DFT results

Q: What does HSE06 ΔSCF on r2SCAN+rVV10 geometries give for an N atom (in a molecule with no bond to the surface; bonded to 2 C) of intact adsorbed imidazole on amorphous SiO2 surface with Si-CH3 species at an areal density of 4.1 nm⁻² (coverage 0.69 × 10¹⁴ cm⁻²) (remark: not checked against measurements; one small patch, and a learned potential made the glass)?
A: The core-level N 1s binding-energy shift (relative to N bonded to 2 C in gaseous imidazole) is -1.31 eV.